With MACE-MPA-0 (machine-learned potential), we obtain for NiIn$_2$ [I4/mcm] (remark: without LO-TO splitting) a top zone-centre optical mode of 190 1/cm.